Computed values

PET-OMat-S+D3(BJ) (machine-learned potential) gives Li6S2HCl [No. 5] a ΔHf of -1.23 eV/atom. r2SCAN meta-GGA gives ordered Cs1.5Rb0.5LiInBr6 [No. 160] a conduction-band effective mass of 0.60 m₀. MACE-MPA-0 (machine-learned potential) gives InSc2N3 [P-3m1] a bulk modulus B0 of 175 GPa. MACE-MPA-0 (machine-learned potential) gives Mg3Y2Bi4 [No. 215] a minimum optical phonon frequency ω_min at the Γ point (imaginary modes negative) of 29.19 cm⁻¹. r2SCAN meta-GGA gives ordered In0.5Ga0.5As0.25Sb0.75 [No. 8] (+0.5% equibiaxial strain in (001)) an energy relative to the unstrained structure of 0.439 meV/atom and a mean in-plane normal stress in the tension-positive convention of 0.460 GPa. RPBE predicts that a sheet of GeSSe (on the lattice of SnSSe) (remark: doubtful) has a VBM depth below vacuum of 6.68 eV. DFT (PBEsol) gives ZrVP [No. 62] ((100)-plane biaxial strain: -1.5%, cell clamped out of plane) a N(E) within ~0.4 eV of EF of 0.486 states/eV per atom, an energy relative to the unstrained structure of 10.20 meV/atom and a mean in-plane normal stress in the tension-positive convention of -7.131 GPa. PET-OMat-S (machine-learned potential) predicts that ordered GaAs0.8Sb0.2 [No. 8] (+1.5% uniaxial strain parallel to [010]) has an energy relative to the unstrained structure of 1.591 meV/atom and a uniaxial tensile stress (negative in compression) of 1.340 GPa. HSE06@PBE gives ordered Mg0.5Zn0.5GeO3 [No. 146] (P = 6 GPa) a calculated energy band gap of 5.23 eV. DFT (PBEsol) gives WMoS6 [P4/mmm] a ΔHf of -0.03 eV/atom. When HfSiO4 (amorphous) at ambient pressure is measured, the band gap is 6.0 eV. r2SCAN+rVV10 gives HfSiO4 (hafnium silicate) [No. 5] (P = 4 GPa) a calculated energy band gap of 5.40 eV. r2SCAN meta-GGA predicts that ScBa2NbO6 [No. 123] has an a-axis lattice constant of 4.116 Å, a cell length c of 8.305 Å, a density of 6.001 g/cc, an average nearest-neighbor distance of 2.173 Å, a minimum first-shell distance around Sc of 2.058 Å and a maximum first-shell bond length around scandium of 2.214 Å. HSE06@PBE gives ordered Mg0.5Zn0.5S0.5Se0.5 [No. 160] a calculated energy band gap of 1.35 eV. PET-OMAD-S (machine-learned potential) gives cubic Ti3Sb (-3% uniaxial deformation along [110], cell otherwise fixed) an energy relative to the unstrained structure of 7.994 meV/atom and a uniaxial tensile stress (negative in compression) of -5.199 GPa. PET-OMat-S (machine-learned potential) gives RuMn3Se8 [R-3] a single-crystal elastic constant C44 of 136.7 GPa. DFT (PBEsol) predicts that Ru4Cu3Al3 [No. 12] (+1.5% equibiaxial strain in (001)) has a calculated energy band gap of 0.00 eV. HSEsol gives AgCrS2 (silver chromium disulfide) [No. 160] (-1% equibiaxial strain in (0001)) a calculated energy band gap of 1.82 eV. DFT (PBE) gives ordered In0.4Ga0.6P [No. 119] an a-axis lattice constant of 4.010 Å, a cell length c of 28.59 Å, a density of 4.288 g/cc and an average nearest-neighbor distance of 2.448 Å. PET-OMat-S (machine-learned potential) predicts that Ti3S2 [No. 155] has a ΔHf of -0.93 eV/atom. rev-vdW-DF2 predicts that WSnTe4 [No. 156] (P = 3 GPa) has a volumetric change of -7.513 %. PET-OMat-S (machine-learned potential) predicts that ZrNb [P21/m] has a volume of 20.5 Å³ per atom. Measurements on Sn (Fd-3m) find a density of 5.75 g/cm³ (grey, diamond, 298 K) and a = 6.49 Å (293 K, semiconducting tin). DFT (PBEsol) gives diamond cubic tin a density of 5.646 g/cc, an average nearest-neighbor distance of 2.830 Å, an a-axis lattice constant of 6.537 Å and an average Sn-site bond length (4 nearest neighbors) of 2.830 Å. Experimentally, unstrained GaAs0.5Sb0.5 (alloy, F-43m) has a band gap of 0.81 eV. HSE06 hybrid DFT gives CuAu-ordered Ga2AsSb [P-4m2] (on the lattice of Al2AsSb) a calculated energy band gap of 0.37 eV. SevenNet-0 (machine-learned potential) predicts that Hf3Zr2N5 [C2/m] (-2.4% uniaxial strain along [001], other dimensions held) has an energy relative to the unstrained structure of 10.23 meV/atom and a uniaxial tensile stress (negative in compression) of -12.08 GPa. SCAN gives cubic perovskite PbSnO3 [Pm-3m] (remark: doubtful) a hole eff. mass (directional harmonic avg.) of 1.440 m₀. WC predicts that ordered Hf0.25Zr0.5Ti0.25O2 [No. 21] (C222 configuration, 50% heteroatomic pairs) (remark: doubtful: it includes the strain energy of another functional's geometry) has a ΔHf of -3.41 eV/atom. PET-OMat-S (machine-learned potential) predicts that KLaSn2O6 [No. 123] (+1.6% equibiaxial strain in (001)) has an energy relative to the unstrained structure of 5.996 meV/atom and a mean in-plane normal stress in the tension-positive convention of 4.207 GPa. r2SCAN+rVV10 predicts that CdSnSSe [No. 38] (P = 6 GPa) has a N(E) within ~0.2 eV of EF of 0.187 states/eV per atom and a mean magnitude of the group velocity on the Fermi surface of 4.943 10⁵ m/s. SevenNet-l3i5 (machine-learned potential) predicts that WGeSi [No. 8] has a minimum optical phonon frequency ω_min at the Γ point (imaginary modes negative) of 65.00 cm⁻¹. PBE+D3 predicts that a sheet of SnO has a CBM depth below vacuum of 2.31 eV. DFT (PBEsol) predicts that BaHg2As2 [No. 139] (-2.4% uniaxial strain parallel to [110]) has a N(E) within ~0.2 eV of EF of 0.366 states/eV per atom, an energy relative to the unstrained structure of 1.581 meV/atom and a uniaxial tensile stress (negative in compression) of -1.001 GPa. rSCAN gives Sn3C6Si [R3m] (remark: doubtful: it includes the strain energy of another functional's geometry) a ΔHf of 1.44 eV/atom.